DFT results

GGA-PBEsol run on V₂Mo₅ (C2/m) finished: bulk modulus = 259 GPa